First-principles data

Compound; Space group; System; Functional; Remark; Result
SiH₂I₂ adsorbed on the (010) surface of NiSi with mixed Ni/Si termination (lattice parameters b < a < c); -; -; optB88-vdW//rev-vdW-DF2; "the same calculation in rev-vdW-DF2 missed its lab check on binding energies; some starts fell apart, so it may be short-lived"; "harmonic free energy of adsorption at 10 Pa and 200 °C 0.12 eV; harmonic free energy of adsorption at 10 Pa and 300 °C 0.39 eV; harmonic free energy of adsorption at 10 Pa and 400 °C 0.65 eV"
As-doped 2H-MoSe₂ (P63/mmc) with 2.08% of Se sites substituted (6.7×10²⁰ cm⁻³); -; bulk layered crystal, periodic array of neutral dopants, at the undoped r2SCAN+rVV10 lattice, no spin-orbit coupling; r2SCAN on r2SCAN+rVV10 geometries; the same calculation in HSE06 missed its lab check; "rigid-band optical effective mass of the undoped host along the c axis at the same hole density 1.31 m0; conductivity effective mass perpendicular to c for the undoped host with rigid bands at the same hole concentration 0.895 m0"
gaseous Sb(SiH3)3⁺; -; doublet, cation of: tris(silyl)antimony; ωB97X-D3(BJ); -; "Sb(center)–Si(ligand) distance 2.539 angstrom; angle Si-Sb-Si 116 deg"
monoclinic Ga₂O₃; -; Cu-for-Ga substitution, octahedral Ga site, neutral, 2 unpaired electrons, 1e20 defects/cm³, averaged over directions; HSE06 (partly with r2SCAN force constants) + T-matrix and Boltzmann transport; "the same calculation in r2SCAN missed its lab check; leaves out scattering by the defect's spin or reorientation"; "lattice thermal conductivity κL at 300 K in the mass-only approximation for defect scattering 16.2 W/m-K; LTC at 300 K with the defect modelled solely by changes in interatomic force constants 15.9 W/m-K"
gas-phase oxygen atom transfer reaction MoOCl₃ + CO → MoCl₃ + CO₂; -; -; PW6B95-D3(BJ)//ωB97X-D3(BJ); the same calculation in ωB97M-V missed its lab check on activation energies; Δ‡H at 298 K (doublet PES, referenced to separated reactants) 123.2 kJ mol⁻¹
rhodium (111) surface with adsorbed CH₃C; -; 1.01 nm² cell; r2SCAN+rVV10//rev-vdW-DF2; "a forced packing, past saturation; the slab's lower magnetic state isn't used"; "average formation energy per adsorbate at a coverage of 10.9 nm⁻², relative to gas-phase CH₄ and H₂ 1.80 eV; average formation energy per adsorbate at a coverage of 11.9 nm⁻², relative to gas-phase CH₄ and H₂ 2.08 eV"
H₃PO₄-induced splitting of the Si–N bond in a water-solvated silicon nitride cluster (Si(NH₂)(OH)₂-NH₂); -; 3 further explicit waters, etchant at 1 mol/L, associative path; LC-ωPBE-D3(BJ)/SMD//B3LYP-D4; this method missed its lab check; ΔG of the product complex vs. separated reactants (25 °C) -105.2 kJ mol⁻¹
SiClCH₃ on Mo(110); -; -; rev-vdW-DF2; some starts fell apart, so it may be short-lived; "net Bader charge of the adsorbate -0.40 e; adsorption-induced work function change at a coverage of one adsorbate per 1.12 nm² 0.09 eV; highest harmonic vibrational frequency of the adsorbate 3024 cm⁻¹"
β-Si3N4(0001) with 6.0 OH and 6.0 NH per nm²; -; reaction O-H* + Ru(PhEt)(Et-chd) → O-Ru(Et-chd)(PhEt·H)* (Ru(PhEt)(Et-chd) = (1-ethyl-1,4-cyclohexadiene)(ethylbenzene)ruthenium), 1.50 nm² cell; r2SCAN+rVV10; the slab has a lower form; "dTS(H–C) of the bond formed in the reaction 1.21 angstrom; dTS(Ru–O) of the bond formed in the reaction 3.46 angstrom; dTS(O–H) of the bond cleaved in the reaction 1.77 angstrom; lower limit of the transition-state imaginary frequency 139 cm⁻¹"
SbClBr → SbCl + Br (gas phase); -; -; PBE0-D3(BJ)//ωB97X-D3(BJ); not checked against measurements; energy required to break the bond at T = 0 K 2.75 eV
pristine tungsten (110) substrate; -; S atom (bonded to 4 W of the surface) of reacted H2S (split into S (on W) and 2 × H (on W)), coverage 0.88 per nm²; r2SCAN on r2SCAN+rVV10 geometries; other products may be lower; "atoms-in-molecules (AIM) charge on S in the ground state -0.88 e; Bader charge of S with the core hole (hole charge included) -0.66 e; Bader electrons gained by the adsorbate upon core-hole creation (overestimates the charge transfer) 0.78"
MoSi₂; I4/mmm, no. 139; off-center N on the Si site; LAK + defect scattering theory; "not checked against measurements; only the initial slope, as a whole at.% may add far less; may not be converged with the cell's size"; isotropic average of the dilute-limit defect resistivity per at.% 31.3 μΩ cm per at.%
Ti on Ga's site with added H near the interface of amorphous Al2O3 on amorphous InGaZnO4; -; 2.2 Å into the amorphous InGaZnO4 from interface 1; HSE; one site in one model; net spin moment, q = +2 0.00 μB
ordered Sc₀.₁₂₅Al₀.₈₇₅N; Cm, no. 8; Hf-for-Sc substitution, an ordered alloy; DD-RSH-CAM; "spin-orbit coupling matters here, and is left out; less sure for a partly filled d or f shell; a lower state may be missing; a charge may not be stable; this method missed its lab check"; "(0/1−) charge transition level above the VBM 5.99 eV; (0/1−) charge transition level below the CBM 0.03 eV"
ZnS; F4̄3m, no. 216; (110) antiphase boundary, after sliding sideways from the ideal structure, with 2×10²⁰ free electrons per cm³; r²SCAN; -; normal displacement across the fault (positive for expansion) 0.126 angstrom
YAl₃N₄; Cm, no. 8; Na-for-Al substitution, an ordered alloy, on the 2a site with 4 N neighbours at a mean 1.95 Å, with the pure elements as reservoirs; rev-vdW-DF2 with HSE06 band edges; "not converged with the cell's size; not checked against measurements"; "defect formation energy with EF halfway between the VBM and CBM 4.44 eV; favoured charge state with the Fermi energy at the middle of the band gap -2 e"
CuAl₂; I4/mcm, no. 140; V_Cu–C complex, C next to 5 Al, including the vacancy's formation, C taken from diamond, removed Cu referred to the pure element; r2SCAN+rVV10 on rescaled r2SCAN geometries; not checked against measurements; solution energy without ZPE correction 1.92 eV
B20 RhSi; -; -; r2SCAN + Boltzmann transport with electron-phonon scattering; this method missed its lab check; "resistivity due to electron-phonon scattering at 295 K 64.3 μΩ-cm; electron mean free path λ at 295 K, from the ρλ product and the phonon-limited resistivity 11.9 nm"
AlBr* dissociation to Al* and Br* on Al-terminated Al₃Ti(110); -; -; RPBE//rev-vdW-DF2; this method puts whole depositions too far uphill; ΔEr (each adsorbed species calculated separately) 0.27 eV
H₃PO₄-assisted hydrolysis of the Si–N bond in the silicon oxynitride cluster model Si(OSiH₃)₃-NHSiH₃ in aqueous solution; -; 3 further explicit waters, etchant at 1 mol/L, associative path; PBE0-D3(BJ)/SMD//B3LYP-D4; this method missed its lab check; "reactant-complex free energy at 25 °C, referenced to the free reactants 22.8 kJ mol⁻¹; ΔG‡(TS1) vs. separated reactants (Si–O formation, 25 °C) 67.7 kJ mol⁻¹; Gibbs free energy of the first intermediate (adduct) relative to the separated reactants at 25 °C 46.9 kJ mol⁻¹; relative Gibbs energy of TS2 (hydrogen transfer, 25 °C, separated reactants as zero) 47.5 kJ mol⁻¹; ΔG(separated reactants → adduct Int2) at 25 °C 20.1 kJ mol⁻¹; ΔG‡ for Si-N bond cleavage via TS3 measured from the separated reactants at 25 °C 31.9 kJ mol⁻¹"
α-Al₂O₃; -; diffusion of O-site F via O vacancies, path: the lowest for long-range travel, charge +1; HSE; "a rival form or path lies close; not checked against measurements"; "activation volume for migration (positive when the barrier increases with pressure) 2.9 Å³; dE_m/dε for in-plane biaxial strain, (001) plane (ε > 0 in tension) -175 meV/%; lowest (signed) strain coefficient of the migration energy among orientations, under uniaxial tension along [100] -75 meV/%; upper limit over orientations of the slope of hopping barrier versus tensile strain, uniaxial loading along [100] -35 meV/%"
aluminum- and gadolinium-doped Pca2_1 Hf₀.₅Zr₀.₅O₂ with the two dopants on 6.25% and 6.25% of the cation sites respectively and 3.12% of the O sites vacant for charge compensation; -; stress-free, one quasi-random Hf14Zr14Al2Gd2O62 cell; GGA-PBEsol; not checked against measurements; average ion-clamped dielectric constant ε∞ 5.16
clean (0001) surface of ruthenium; -; "reaction Ru(EtCp)2 → C14H17Ru* + H* (by C-H scission; Ru(EtCp)2 = bis(ethylcyclopentadienyl)ruthenium) at a full inhibitor layer of (dimethylamino)trimethylsilane (bound by SiMe3(NMe2) → SiC5H14N* + ½ H2; 1.9 per nm²), 1.57 nm² cell, gas at 10 Pa"; transition-state theory on rev-vdW-DF2//r2SCAN+rVV10; "not checked against measurements; from a constrained structure, not a true saddle; the inhibitors move aside, over an unknown barrier; the top may be a constrained point on the way into the layer; with estimated vibrations"; "Arrhenius activation energy at 250 °C, relative to the adsorbed state 0.51 eV; log10 of the forward rate constant from the adsorbed state (s⁻¹) at 250 °C 7.2; log10 of the rate constant of the reverse reaction in s⁻¹ at 250 °C 8.6; lg of the reactive collision probability at the surface at 250 °C -6.7"
NH₃ + I → NH₂ + HI reaction with all species adsorbed on Al/Ir-terminated IrAl(110); -; -; rev-vdW-DF2; this method missed its lab check; ETS − EIS, with the reactants adsorbed separately as the initial state 1.72 eV
electron-induced heterolysis Co(CO)₂(NO)(PH₃) → Co(CO)₂(PH₃)⁺ + NO⁻ in the gas phase; -; -; r2SCAN-D4//ωB97X-D3(BJ); not checked against measurements; thermochemical reaction threshold ΔE(0 K) 9.38 eV
amorphous GeS2; -; one Ar atom, at one cell's bottleneck, centred 2.34 Å from the nearest atom of the undisturbed glass, closest contact Ar to S 3.11 Å; rev-vdW-DF2 on r2SCAN+rVV10 geometries; "not checked against measurements; a learned potential made the glass; what the saddle joins is unconfirmed; the barrier is only a lower bound for its path"; "Ea for permeation (highest transition state on the easiest route through the glass vs. the free gas) 0.59 eV; energy barrier for diffusion along the easiest path through the glass (highest point minus lowest-energy site) 0.76 eV"
one Nb atom on unsupported monolayer h-BN with a hole formed by removing one N and its three neighbours, its 6 rim atoms replaced with O; -; where it lands, in a periodic sheet of 68 atoms; HSE06+rVV10 on r2SCAN+rVV10 geometries; -; "energy of the highest occupied state referenced to the atom-side vacuum level -3.31 eV; lowest unoccupied eigenvalue aligned to the electrostatic vacuum potential on the atom's side -1.60 eV"
dissociation of adsorbed N₂ into 2 adsorbed N atoms on Ir(111) at a F precoverage of 13.6 nm⁻²; -; 1.03 nm² cell; r2SCAN+rVV10//rev-vdW-DF2; not checked against measurements; ΔEr (each adsorbed species calculated separately) 2.74 eV
the gas-phase ion-pair formation e⁻ + Hf(NMe2)2(OH)2 → Hf(NMe2)2(OH)⁺ + OH⁻ + e⁻; -; -; PBE0-D3(BJ)//ωB97X-D3(BJ); not checked against measurements; thermochemical reaction threshold ΔE(0 K) 9.52 eV
interstitial H near the interface of Si4O5N2 on Si(001); -; 0.5 Å into the Si from interface 2, bonded to 1 N at charge +1, bonded to 1 Si at charge -1; HISS; "one site in one model; shallow levels aren't counted; its depth differs with its charge"; "stable charge state at the Si VBM 1 e; thermodynamically stable charge state for EF at the Si CBM -1 e"
quartz (SiO₂); P3₂21, no. 154; Pt interstitial defect, net spin 1 μB at charge +1 and 0 μB at charge 0; DD-r2SCAN; such values missed their lab check; "0 K emission peak width (FWHM) for capture of a CBM electron by the +1 charge state 0.53 eV; PL band width W(0 K) for hole capture by the 0 state 0.55 eV"
CaBe2Ge2-type LaPt₂Ge₂; -; -; r²SCAN; -; "cell parameter a 4.421 angstrom; cell parameter along the c axis 9.967 angstrom"